DFT results

Compound  Case  Functional  Remark  ⟨ICOHP⟩ of intact Cu–Cu back bonds, before modification, surface Cu sites taking up 1 added Cl [eV]  Final-state average ICOHP of the unbroken back bonds to Cu of surface Cu atoms having 1 added Cl neighbors [eV]
Cu(110) slab, initially bare, with Cl surface coverage of 2.8 atoms per square nanometre  0.72 nm² surface cell  r2SCAN+rVV10  from a provisional projection  -0.93  -0.84